Calculated properties

polar orthorhombic (Pca21) HfO2 with Dy on 12.5% of the cation sites and compensating vacancies on 3.12% of the O sites, stress-free, one quasi-random Hf28Dy4O62 cell, single domain, axis 1 the long one and 3 along the polarization as counted from fluorite | GGA-PBEsol (remark: not checked against measurements) | elastic constant C44: 74 GPa | elastic constant C55: 54 GPa | elastic constant C66: 100 GPa
polar orthorhombic (Pca21) ZrO2 with Zn on 3.12% of the cation sites and compensating vacancies on 1.56% of the O sites, biaxially strained (-2%) (001) film, one Zr31ZnO63 special quasi-random supercell, monodomain state, direction 1 the long axis and direction 3 the polar axis, with P measured from fluorite | LDA (remark: not checked against measurements) | elastic constant C44: 80 GPa | elastic constant C55: 89 GPa | elastic constant C66: 132 GPa
In/Ta co-substituted Pca2₁ ZrO2 (In on 6.25% of cation sites, Ta on 6.25% of cation sites), stress-free, one Zr28In2Ta2O64 SQS, monodomain, 1 = long axis, 3 = polarization direction with fluorite as the nonpolar reference | GGA-PBEsol (remark: not checked against measurements) | elastic constant C44: 80 GPa | elastic constant C55: 80 GPa | elastic constant C66: 116 GPa
polar orthorhombic (Pca21) ZrO2 with Gd on 12.5% of the cation sites and compensating vacancies on 3.12% of the O sites, stress-free, one quasi-random Zr28Gd4O62 cell, single domain, axis 1 the long one and 3 along the polarization as counted from fluorite | GGA-PBEsol (remark: not checked against measurements; a more distorted form of the stress-free polar phase is lower) | elastic constant C44: 65 GPa | elastic constant C55: 63 GPa | elastic constant C66: 93 GPa
polar orthorhombic (Pca21) ZrO2 with Ga on 3.12% of the cation sites and Ta on 3.12% of the cation sites, stress-free, one quasi-random Zr30GaTaO64 cell, single domain, axis 1 the long one and 3 along the polarization as counted from fluorite | GGA-PBEsol (remark: not checked against measurements) | elastic constant C44: 78 GPa | elastic constant C55: 79 GPa | elastic constant C66: 114 GPa
polar orthorhombic (Pca21) HfO2 with Sr on 3.12% of the cation sites and compensating vacancies on 1.56% of the O sites, biaxially strained (-3%) (001) film, one Hf31SrO63 special quasi-random supercell, monodomain state, direction 1 the long axis and direction 3 the polar axis, with P measured from fluorite | r²SCAN (remark: not checked against measurements) | elastic constant C44: 99 GPa | elastic constant C55: 102 GPa | elastic constant C66: 147 GPa
polar orthorhombic Hf0.5Zr0.5O2 (space group Pca2₁), biaxially strained (-1%) (101) film, one Hf16Zr16O64 special quasi-random supercell, monodomain state, direction 1 the long axis and direction 3 the polar axis, with P measured from fluorite | r²SCAN (remark: not checked against measurements) | elastic constant C44: 95 GPa | elastic constant C55: 94 GPa | elastic constant C66: 137 GPa
polar orthorhombic (Pca21) Hf0.5Zr0.5O2 with Zn on 6.25% of the cation sites and compensating vacancies on 3.12% of the O sites, stress-free, one Hf15Zr15Zn2O62 SQS, monodomain, 1 = long axis, 3 = polarization direction with fluorite as the nonpolar reference | r²SCAN (remark: not checked against measurements) | elastic constant C44: 74 GPa | elastic constant C55: 72 GPa | elastic constant C66: 99 GPa
Pca2₁ Hf0.5Zr0.5O2 with 6.25% Ge on the cation sites, biaxially strained (-3%) (001) film, one Hf15Zr15Ge2O64 special quasi-random supercell, monodomain state, direction 1 the long axis and direction 3 the polar axis, with P measured from fluorite | GGA-PBEsol (remark: not checked against measurements) | elastic constant C44: 90 GPa | elastic constant C55: 95 GPa | elastic constant C66: 137 GPa
polar orthorhombic (Pca21) HfO2 with Zr on 75% of the cation sites, stress-free, one quasi-random Zr24Hf8O64 cell, single domain, axis 1 the long one and 3 along the polarization as counted from fluorite | r²SCAN+rVV10 (remark: not checked against measurements) | elastic constant C44: 91 GPa | elastic constant C55: 93 GPa | elastic constant C66: 131 GPa
Y/Nb co-substituted Pca2₁ HfO2 (Y on 6.25% of cation sites, Nb on 6.25% of cation sites), biaxially strained (0%) (001) film, one Hf28Y2Nb2O64 special quasi-random supercell, monodomain state, direction 1 the long axis and direction 3 the polar axis, with P measured from fluorite | r²SCAN (remark: not checked against measurements) | elastic constant C44: 92 GPa | elastic constant C55: 87 GPa | elastic constant C66: 129 GPa
polar orthorhombic (Pca21) HfO2 with Sr on 6.25% of the cation sites and compensating vacancies on 3.12% of the O sites, stress-free, one Hf30Sr2O62 SQS, monodomain, 1 = long axis, 3 = polarization direction with fluorite as the nonpolar reference | GGA-PBEsol (remark: not checked against measurements) | elastic constant C44: 85 GPa | elastic constant C55: 76 GPa | elastic constant C66: 105 GPa
polar orthorhombic (Pca21) ZrO2, (101) film at -3% biaxial strain, single domain, axis 1 the long one and 3 along the polarization as counted from fluorite | r²SCAN (remark: not checked against measurements) | elastic constant C44: 94 GPa | elastic constant C55: 92 GPa | elastic constant C66: 139 GPa
polar orthorhombic (Pca21) ZrO2 with Lu on 6.25% of the cation sites and compensating vacancies on 1.56% of the O sites, biaxially strained (-2%) (111) film, one Zr30Lu2O63 special quasi-random supercell, monodomain state, direction 1 the long axis and direction 3 the polar axis, with P measured from fluorite | LDA (remark: not checked against measurements) | elastic constant C44: 82 GPa | elastic constant C55: 88 GPa | elastic constant C66: 123 GPa
polar orthorhombic (Pca21) ZrO2 with Bi on 6.25% of the cation sites and compensating vacancies on 1.56% of the O sites, stress-free, one Zr30Bi2O63 SQS, monodomain, 1 = long axis, 3 = polarization direction with fluorite as the nonpolar reference | GGA-PBEsol (remark: not checked against measurements) | elastic constant C44: 77 GPa | elastic constant C55: 74 GPa | elastic constant C66: 105 GPa
Pca21-phase ZrO2 doped with 6.25% Y and 6.25% Sc (cation-site basis) and containing 3.12% compensating O vacancies (O-site basis), stress-free, one Zr28Y2Sc2O62 SQS, monodomain, 1 = long axis, 3 = polarization direction with fluorite as the nonpolar reference | GGA-PBEsol (remark: not checked against measurements; a more distorted form of the stress-free polar phase is lower) | elastic constant C44: 67 GPa | elastic constant C55: 63 GPa | elastic constant C66: 92 GPa
polar orthorhombic (Pca21) ZrO2 with La on 6.25% of the cation sites and Nb on 6.25% of the cation sites, (001) film at 0% biaxial strain, one quasi-random Zr28La2Nb2O64 cell, single domain, axis 1 the long one and 3 along the polarization as counted from fluorite | r²SCAN (remark: not checked against measurements) | elastic constant C44: 79 GPa | elastic constant C55: 71 GPa | elastic constant C66: 107 GPa
polar orthorhombic (Pca21) ZrO2 with Mg on 3.12% of the cation sites and compensating vacancies on 1.56% of the O sites, (001) film at 0% biaxial strain, one quasi-random Zr31MgO63 cell, single domain, axis 1 the long one and 3 along the polarization as counted from fluorite | GGA-PBEsol (remark: not checked against measurements) | elastic constant C44: 76 GPa | elastic constant C55: 75 GPa | elastic constant C66: 110 GPa
polar orthorhombic (Pca21) Hf0.5Zr0.5O2 with Si on 3.12% of the cation sites, stress-free, one quasi-random Zr16Hf15SiO64 cell, single domain, axis 1 the long one and 3 along the polarization as counted from fluorite | HSE (remark: not checked against measurements) | elastic constant C44: 92 GPa | elastic constant C55: 86 GPa | elastic constant C66: 121 GPa
polar orthorhombic (Pca21) ZrO2 with N on 1.56% of the anion sites and F on 1.56% of the anion sites, stress-free, Zr32O62NF cell, single domain, axis 1 the long one and 3 along the polarization as counted from fluorite | r²SCAN (remark: not checked against measurements) | elastic constant C44: 85 GPa | elastic constant C55: 83 GPa | elastic constant C66: 119 GPa
polar orthorhombic (Pca21) Hf0.5Zr0.5O2 with Ba on 3.12% of the cation sites and compensating vacancies on 1.56% of the O sites, biaxially strained (-1%) (001) film, one Zr16Hf15BaO63 special quasi-random supercell, monodomain state, direction 1 the long axis and direction 3 the polar axis, with P measured from fluorite | r²SCAN+rVV10 (remark: not checked against measurements) | elastic constant C44: 92 GPa | elastic constant C55: 93 GPa | elastic constant C66: 129 GPa
polar orthorhombic (Pca21) ZrO2 with Er on 6.25% of the cation sites and compensating vacancies on 1.56% of the O sites, biaxially strained (-2%) (111) film, one Zr30Er2O63 special quasi-random supercell, monodomain state, direction 1 the long axis and direction 3 the polar axis, with P measured from fluorite | LDA (remark: not checked against measurements) | elastic constant C44: 81 GPa | elastic constant C55: 85 GPa | elastic constant C66: 121 GPa
polar orthorhombic (Pca21) ZrO2 with Ca on 3.12% of the cation sites and compensating vacancies on 1.56% of the O sites, biaxially strained (-2%) (111) film, one Zr31CaO63 special quasi-random supercell, monodomain state, direction 1 the long axis and direction 3 the polar axis, with P measured from fluorite | r²SCAN (remark: not checked against measurements) | elastic constant C44: 84 GPa | elastic constant C55: 81 GPa | elastic constant C66: 116 GPa
polar orthorhombic (Pca21) HfO2 with Ti on 6.25% of the cation sites, (111) film at -2% biaxial strain, one quasi-random Hf30Ti2O64 cell, single domain, axis 1 the long one and 3 along the polarization as counted from fluorite | r²SCAN+rVV10 (remark: not checked against measurements) | elastic constant C44: 100 GPa | elastic constant C55: 108 GPa | elastic constant C66: 150 GPa